First-principles data

monoclinic Pb₂GeTeSe₂ [C2/m] was studied in r2SCAN0 (remark: doubtful: it includes the strain energy of another functional's geometry), where its formation energy referenced to the Immm phases of Pb₂GeTe₃ and Pb₂GeSe₃ equals 7.627 meV/atom.